Computed values

compound & symmetry & method & formation energy [eV per atom] \\
\hline
cubic Y$_{3}$AlO & Pm$\bar{3}$m, cubic & GGA-PBEsol & -1.45 \\